Calculated properties

FrAl2F7 in P2/m was studied in r2SCAN, where its electron effective mass mn* (density of states) equals 0.47 m_0, its effective density of states for electrons at T = 300 K equals 8.2e+18 cm^-3, its energy separation to the next conduction band equals 1.41 eV, its mh equals 9.6 m_0, its hole density-of-states effective mass equals 10 m_0 and its effective valence band density of states (300 K) equals 8e+20 cm^-3.
Within r²SCAN+rVV10, Tl2ZnSe4 in I-4 is found to have an electron effective mass mn* (density of states) of 0.085 m_0, an effective density of states for electrons at T = 300 K of 6.2e+17 cm^-3, an energy separation to the next conduction band of 0.98 eV, a mh of 0.60 m_0, a hole density-of-states effective mass of 1.4 m_0 and an effective valence band density of states (300 K) of 4e+19 cm^-3.
Sr2CoSbO6 in I4/mmm was studied in r²SCAN+U, where its electron effective mass mn* (density of states) equals 10 m_0, its effective density of states for electrons at T = 300 K equals 8.2e+20 cm^-3, its spacing of the two lowest conduction bands in the spin channel of the CBM equals 0.00 eV, its mh equals 1.1 m_0, its hole density-of-states effective mass equals 2.7 m_0 and its effective valence band density of states (300 K) equals 1.1e+20 cm^-3.
orthorhombic Y(CO3)(OH) was studied in r2SCAN, where its electron effective mass mn* (density of states) equals 7.9 m_0, its effective density of states for electrons at T = 300 K equals 5.6e+20 cm^-3, its energy separation to the next conduction band equals 0.00 eV, its mh equals 3.2 m_0, its hole density-of-states effective mass equals 4.6 m_0 and its effective valence band density of states (300 K) equals 2.5e+20 cm^-3.
ZnMoF5 in C2/c was studied in r²SCAN+U, where its electron effective mass mn* (density of states) equals 0.63 m_0, its effective density of states for electrons at T = 300 K equals 1.3e+19 cm^-3, its spacing of the two lowest conduction bands in the spin channel of the CBM equals 0.57 eV, its hole density-of-states effective mass equals 41 m_0, its effective valence band density of states (300 K) equals 6.6e+21 cm^-3 and its VB1–VB2 splitting in the spin channel of the VBM equals 0.24 eV.
SnSbBS4 in P21 was studied in r²SCAN+rVV10, where its electron effective mass mn* (density of states) equals 0.99 m_0, its effective density of states for electrons at T = 300 K equals 2.5e+19 cm^-3, its energy separation to the next conduction band equals 0.46 eV, its mh equals 1.6 m_0, its hole density-of-states effective mass equals 2.6 m_0 and its effective valence band density of states (300 K) equals 1.1e+20 cm^-3.
C16H12ClNO2S in Cc was studied in r²SCAN+rVV10, where its electron effective mass mn* (density of states) equals 11 m_0, its effective density of states for electrons at T = 300 K equals 9.6e+20 cm^-3, its energy separation to the next conduction band equals 0.00 eV, its mh equals 9.0 m_0, its hole density-of-states effective mass equals 9.5 m_0 and its effective valence band density of states (300 K) equals 7.3e+20 cm^-3.
HfTiGe2O8 in I-4m2 was studied in r2SCAN, where its electron effective mass mn* (density of states) equals 9.0 m_0, its effective density of states for electrons at T = 300 K equals 6.8e+20 cm^-3, its energy separation to the next conduction band equals 0.28 eV, its mh equals 2.2 m_0, its hole density-of-states effective mass equals 4.7 m_0 and its effective valence band density of states (300 K) equals 2.5e+20 cm^-3.
Within r2SCAN, CuCdNp2O8 in Cmmm is found to have an electron effective mass mn* (density of states) of 3.0 m_0, an effective density of states for electrons at T = 300 K of 1.3e+20 cm^-3, a spacing of the two lowest conduction bands in the spin channel of the CBM of 0.47 eV, a mh of 45 m_0, a hole density-of-states effective mass of 29 m_0 and an effective valence band density of states (300 K) of 4e+21 cm^-3.
K3La3ZrO8 in R-3m was studied in r2SCAN, where its electron effective mass mn* (density of states) equals 0.89 m_0, its effective density of states for electrons at T = 300 K equals 2.1e+19 cm^-3, its energy separation to the next conduction band equals 0.22 eV, its mh equals 1.9 m_0, its hole density-of-states effective mass equals 3.7 m_0 and its effective valence band density of states (300 K) equals 1.8e+20 cm^-3.
C16H10F2O3 in P-1 was studied in r²SCAN+rVV10, where its electron effective mass mn* (density of states) equals 5.9 m_0, its effective density of states for electrons at T = 300 K equals 3.6e+20 cm^-3, its energy separation to the next conduction band equals 0.32 eV, its mh equals 4.4 m_0, its hole density-of-states effective mass equals 4.2 m_0 and its effective valence band density of states (300 K) equals 2.1e+20 cm^-3.
MgGe3Br8 in R-3m was studied in r²SCAN+rVV10, where its electron effective mass mn* (density of states) equals 0.67 m_0, its effective density of states for electrons at T = 300 K equals 1.4e+19 cm^-3, its energy separation to the next conduction band equals 0.71 eV, its mh equals 2.0 m_0, its hole density-of-states effective mass equals 6.8 m_0 and its effective valence band density of states (300 K) equals 4.4e+20 cm^-3.
Within r²SCAN+rVV10, K2AuAt in P21/m is found to have an electron effective mass mn* (density of states) of 2.3 m_0, an effective density of states for electrons at T = 300 K of 8.6e+19 cm^-3, an energy separation to the next conduction band of 0.74 eV, a mh of 1.6 m_0, a hole density-of-states effective mass of 2.8 m_0 and an effective valence band density of states (300 K) of 1.2e+20 cm^-3.
C15H13Br4NO4 in P-1 was studied in r²SCAN+rVV10, where its electron effective mass mn* (density of states) equals 11 m_0, its effective density of states for electrons at T = 300 K equals 9.6e+20 cm^-3, its energy separation to the next conduction band equals 0.02 eV, its mh equals 11 m_0, its hole density-of-states effective mass equals 7.6 m_0 and its effective valence band density of states (300 K) equals 5.3e+20 cm^-3.
FrRa2Cr2F11 in I4/mmm was studied in r²SCAN+U, where its electron effective mass mn* (density of states) equals 4.7 m_0, its effective density of states for electrons at T = 300 K equals 2.5e+20 cm^-3, its spacing of the two lowest conduction bands in the spin channel of the CBM equals 0.22 eV, its hole density-of-states effective mass equals 33 m_0, its effective valence band density of states (300 K) equals 4.9e+21 cm^-3 and its VB1–VB2 splitting in the spin channel of the VBM equals 0.00 eV.
Within r²SCAN+rVV10, Ca6S5 in C2/m is found to have an electron effective mass mn* (density of states) of 1.4 m_0, an effective density of states for electrons at T = 300 K of 4e+19 cm^-3, an energy separation to the next conduction band of 0.49 eV, a mh of 4.0 m_0, a hole density-of-states effective mass of 9.0 m_0 and an effective valence band density of states (300 K) of 6.7e+20 cm^-3.